{"formula": "SrCaMg2Ag4", "sg": "Pmm2", "xc": "PET-OMat-S (machine-learned potential)", "bulk modulus B0 [GPa]": 29}
{"formula": "PtPd2Al", "sg": "I4/mcm, no. 140", "xc": "EAM (force field)", "remark": "doubtful", "bulk modulus B0 [GPa]": 202}